{"compound": "BaSrMg4", "space_group": "F-43m, No. 216", "system": "neutral Sr self-interstitial, supercell of 24 atoms", "method": "HSE12s+SOC", "DOS near EF (about ±0.4 eV) [states/eV per atom]": 0.682}
{"compound": "CsAuS", "space_group": "Cmcm, No. 63", "method": "HISS", "calculated direct band gap [eV]": 3.268}
{"compound": "Ni2B", "space_group": "I4/mcm, No. 140", "system": "Na atom occupying a Ni lattice site, site fraction 1/16", "method": "r²SCAN+rVV10", "DOS near EF (about ±0.4 eV) [states/eV per atom]": 0.572}
{"compound": "ZrAg4", "space_group": "Immm, No. 71", "method": "SCAN+rVV10", "DOS near EF (about ±0.2 eV) [states/eV per atom]": 0.418}
{"compound": "rock-salt TiN", "space_group": "Fm-3m", "method": "PBEsol", "DOS near EF (about ±0.4 eV) [states/eV per atom]": 0.395}
{"compound": "TaTiV3W", "space_group": "R3m, No. 160", "method": "LDA", "calculated Eg [eV]": 0.00}
{"compound": "CaCo2P2", "space_group": "I4/mmm", "system": "(100) surface, 3.8 Å film", "method": "PBEsol", "magnetic moment per atom [μB per atom]": 0.00}
{"compound": "TiFe4Au", "space_group": "F-43m, No. 216", "system": "neutral Ti on the Au site, supercell of 24 atoms", "method": "r2SCAN", "remark": "doubtful", "DOS near EF (about ±0.4 eV) [states/eV per atom]": 0.658, "spin polarisation of the electronic states near the Fermi level [%]": -48.31, "total magnetic moment per cell [μ_B]": 32.65, "maximum local spin moment [μ_B]": 2.638}
{"compound": "WSi2C3(100) slab", "space_group": "Imm2, No. 44", "system": "9.1 Å thick film", "method": "HSE06", "DOS near EF (about ±0.2 eV) [states/eV per atom]": 0.200}
{"compound": "B2 CoAl", "space_group": "Pm-3m", "method": "MS1", "V/N [Å^3/atom]": 11.3}
{"compound": "Y4BiTe3(100) slab", "space_group": "I4/mmm, No. 139", "system": "15.3 Å thick film", "method": "HSE06", "work function Φ [eV]": 3.07}
{"compound": "Cd6ZnSe3Te4", "space_group": "Cm", "method": "PET-OMat-S (machine-learned potential)", "Hill-averaged shear modulus GH [GPa]": 15.42, "polycrystalline Young's modulus (Hill) [GPa]": 40.92, "Poisson's ratio (Voigt–Reuss–Hill average)": 0.327}
{"compound": "HfPt4Se9Te", "space_group": "P3m1, No. 156", "method": "r²SCAN+D3(BJ)", "DOS near EF (about ±0.4 eV) [states/eV per atom]": 0.205}
{"compound": "BPSe4", "space_group": "I-4, No. 82", "method": "r²SCAN+rVV10", "electron effective mass [mₑ]": 1.08}
{"compound": "Sr2SbBr(11-20) slab", "space_group": "R-3m, No. 166", "system": "11.9 Å thick film", "method": "BEEF-vdW", "VBM depth below vacuum [eV]": 3.88}
{"compound": "Sr3As2", "space_group": "Immm", "system": "(100) surface, 9.1 Å film", "method": "HISS+SOC", "remark": "doubtful: so small a gap may close between the k-points", "calculated Eg [eV]": 0.07}
{"compound": "Ga5Al3P2As6", "space_group": "Pm", "method": "r2SCAN", "lattice parameter along the a axis [Å]": 6.882, "lattice constant b [Å]": 3.976, "unit cell dimension c [Å]": 13.17}
{"compound": "BaSrCrO4(110) slab", "space_group": "P21/m, No. 11", "system": "8.0 Å thick film", "method": "HSE06", "EA [eV]": 1.19}
{"compound": "MgGeSn2O6", "space_group": "R3, No. 146", "system": "Pb atom occupying a Sn lattice site (site 2 of 2), site fraction 1/8", "method": "PBEsol", "remark": "doubtful: two programs disagree under PBEsol", "calculated widest band gap in the vicinity of the Fermi level [eV]": 1.131, "calculated energy gap between occupied and unoccupied states [eV]": 1.131}
{"compound": "KNaLaNbO5", "space_group": "P4/nmm, No. 129", "method": "PBEsol", "calculated Eg [eV]": 3.59}
{"compound": "TaAlB", "space_group": "Cmcm", "system": "(001) surface, 6.2 Å film", "method": "HSE06", "remark": "doubtful: it includes the strain energy of another functional's geometry", "E_surf [J/m^2]": 2.63}
{"compound": "Sn2Te5", "space_group": "C2/m", "system": "(100) surface, 17.5 Å film", "method": "PBEsol", "EA [eV]": 4.18}
{"compound": "Sc3PdGa2", "system": "(101) film, about 9 Å thick ({310} on the underlying cubic axes), with In for the outermost Ga", "method": "r2SCAN", "work function Φ [eV]": 3.48}
{"compound": "NbCr2Se6", "space_group": "C2/m, No. 12", "system": "2D slab, 1-layer", "method": "r²SCAN+rVV10", "work function Φ [eV]": 5.86}